Calculations on Ag₉Cu₉Al₁₇In (R3m) with GGA-PBEsol yield a N(E) within ~0.4 eV of E_F of 0.304 states/eV per atom.